{"compound": "FrAlS2", "space_group": "No. 15", "system": "in the FrGaS2 lattice", "method": "DFT-PBEsol", "calculated smallest direct gap [eV]": 3.119}
{"compound": "Cs2ThBr5I", "space_group": "I4mm", "system": "-1.6% uniaxial strain along [100]", "method": "vdW-DF-cx", "calculated smallest direct gap [eV]": 3.723}
{"compound": "ordered Mg0.5Zn0.5S0.25Te0.5Se0.25", "space_group": "No. 6", "system": "in the Cd2Zn2STe2Se lattice", "method": "DFT-PBEsol", "calculated smallest direct gap [eV]": 0.825}
{"compound": "MgB2SeS3", "space_group": "Cm", "system": "+2.25% biaxial strain in the (100) plane", "method": "DFT-PBEsol", "calculated smallest direct gap [eV]": 1.987}